YIn2N3 (space group Immm) by MACE-MPA-0 (machine-learned potential) (remark: without LO-TO splitting) → top zone-centre optical mode 455 1/cm
Hf2ZrS6 (space group R-3), biaxially strained by +1% in the (0001) plane by vdW-DF-cx (remark: without LO-TO splitting) → top zone-centre optical mode 324 1/cm
rutile RuO2 by DFT-LDA (remark: without LO-TO splitting) → top zone-centre optical mode 751 1/cm [experiment: highest zone-centre phonon = 716 cm⁻¹ (rutile, single crystal, B2g, highest of Raman-active modes only, Raman scattering)]
Pb2SnRuO6 (space group P4/mmm) by SevenNet-l3i5 (machine-learned potential) (remark: without LO-TO splitting) → top zone-centre optical mode 711 1/cm
MgZnO2 (space group R-3m), on the lattice of MgMnO2 by PET-OMat-S (machine-learned potential) (remark: without LO-TO splitting) → top zone-centre optical mode 483 1/cm
Cu2GeSiO6 (space group R3) by MACE-MPA-0 (machine-learned potential) (remark: without LO-TO splitting) → top zone-centre optical mode 661 1/cm
ZnCdTe2 (space group P-4m2) by PBEsol+D3(BJ)+U (remark: without LO-TO splitting) → top zone-centre optical mode 185 1/cm
Zr5CuPb3 (space group P63/mcm) by DFT (PBE) (remark: without LO-TO splitting) → top zone-centre optical mode 223 1/cm
ScNbSi2 (space group Pmn21), biaxially strained by -2.4% in the (010) plane by PET-MAD-S 1.6 (machine-learned potential) (remark: without LO-TO splitting) → top zone-centre optical mode 456 1/cm
InTe, atomically thin sheet, fixed InSe cell by PET-OMat-S (machine-learned potential) (remark: without LO-TO splitting) → top zone-centre optical mode 215 1/cm
RbNaO8I2 (space group R-3m) by SevenNet-l3i5+D3(BJ) (machine-learned potential) (remark: without LO-TO splitting) → top zone-centre optical mode 838 1/cm
CdAg (space group Pm-3m) by PBEsol+U (remark: without LO-TO splitting) → top zone-centre optical mode 139 1/cm